DFT results

| Formula | Symmetry | System | observed | Method | Remark | Result |
|---|---|---|---|---|---|---|
| Al2NiTi(001) surface | Cmcm | 6.2 Å film | - | r2SCAN | - | density of states within about 0.2 eV of the Fermi level 1.037 states/eV per atom |
| Sn3GeSi2 | Cm | neutral Sn vacancy (site 3 of 6), 36-atom cell | - | HSE06 | - | calculated gap between filled and empty levels 0.000 eV |
| VTi2Si2Ge | Cmmm | - | - | HSE06 | - | calculated band gap 0.00 eV |
| MoTi3C3 | Cmcm | silicon-for-carbon substitution (Si_C) (site 2 of 2), 1 in 12 | - | r2SCAN+SOC | - | density of states within about 0.4 eV of the Fermi level 0.355 states/eV per atom |
| RbMgIrCl6 | P312 | - | - | r2SCAN+SOC | doubtful: it includes the strain energy of another functional's geometry | energy of formation -1.56 eV per atom |
| Al4GaIn3N8 | P3m1 | neutral lithium at an interstitial site (Li_i), 48-atom cell | - | PBEsol | doubtful | net spin moment of the cell 0.113 μB; largest spin moment on one atom 0.007 μB |
| YLuO4 | Cm | - | - | MACE-MPA-0 (machine-learned potential) | - | energy of formation -3.16 eV per atom |
| TiRb2Cl4Br2(100) surface | I4/mmm | 14.3 Å film | - | HSE06 | - | mean distance to the nearest neighbour 2.636 Å; distance between the film's outermost nuclei 14.19 Å; shortest distance between two atoms 2.289 Å |
| HgK2Cs2Sb2 | R-3m | - | - | HSE06 | - | volume 51.2 Å³ per atom |
| InZn3Pt4Sr2 | P-4m2 | gallium-for-indium substitution (Ga_In), 1 in 4 | - | PET-OMAD-S (machine-learned potential) | - | substitution energy -0.47 eV |
| Pt8Ge(001) surface | I4/mmm | 5.9 Å film | - | r2SCAN | - | surface energy 1.84 J/m² |
| Hg3ZnSe4 | I-42m | (100) surface, 6.0 Å film | - | LDA | - | ionization potential 5.74 eV |
| ULi2N2(11-20) surface | P-3m1 | 8.6 Å film | - | HSE06 | - | largest spin moment on one atom 1.705 μB |
| full-Heusler Co2MnSi | - | - | ordered moment = 3.6 μB (L21, for Mn) | r2SCAN-L | - | density of states within about 0.4 eV of the Fermi level 0.304 states/eV per atom; spin polarisation near the Fermi level 96.36 %; largest spin moment on one atom 3.036 μB |
| Sn2MnBa3O9 | P-3m1 | neutral antisite manganese on the tin sublattice (Mn_Sn), 30-atom cell | - | LDA+U | doubtful: the moment doesn't fit the electron count, so bands are partly filled on this k-mesh | net spin moment of the cell 9.224 μB; largest spin moment on one atom 3.154 μB |
| NiBa2F6 | P-3m1 | - | - | mBJ | - | net moment 0.22 μB per atom |
| Ga-III | I4/mmm | - | - | LDA | - | density of states within about 0.4 eV of the Fermi level 0.384 states/eV per atom |
| Tl2PdHg2Cl8 | C2/m | Cd substituting for Tl, 1 in 4 | - | r2SCAN | doubtful | net spin moment of the cell 0.996 μB; largest spin moment on one atom 0.500 μB |
| ZnNiPd2Sc4 | R-3m | neutral antisite scandium on the zinc sublattice (Sc_Zn), 32-atom cell, from the pure elements | - | MACE-MPA-0 (machine-learned potential) | - | defect formation energy 1.42 eV |
| Cu2Ag3(10-11) surface | R-3m | 12.0 Å film | - | vdW-DF3-opt1 | doubtful: it includes the strain energy of another functional's geometry | surface energy 1.24 J/m² |
| SnInSrH | P3m1 | - | - | HSE06 | - | calculated band gap 0.79 eV |
| GaY8Te4S3 | R-3m | neutral yttrium-site vacancy (V_Y) (3-fold site), 32-atom cell | - | HSE06 | - | density of states within about 0.4 eV of the Fermi level 0.311 states/eV per atom |
| ScNaAs2O7 | C2 | neutral arsenic-site vacancy (V_As), 33-atom cell | - | HSE06 | - | calculated widest gap near the Fermi level 2.818 eV; calculated gap between filled and empty levels 2.818 eV; net spin moment of the cell 1 μB; largest spin moment on one atom 0.378 μB |
| In3Pd4CaSr2 | C222 | - | - | AM05 | - | density of states within about 0.4 eV of the Fermi level 0.542 states/eV per atom |